r2SCAN+rVV10 run on triclinic C₂₂H₂₂N₄NiO₄ in P1̄ finished: electron effective mass = 8.80 m0
DFT-r2SCAN run on orthorhombic YBa₄SbO₈ in Cmmm finished: electron effective mass = 0.57 m0
r2SCAN+rVV10 run on triclinic VCsSeS₂ in P1̄ finished: electron effective mass = 5.10 m0
DFT-r2SCAN run on orthorhombic strontium hafnium sulfide in Pmc2₁ finished: electron effective mass = 0.33 m0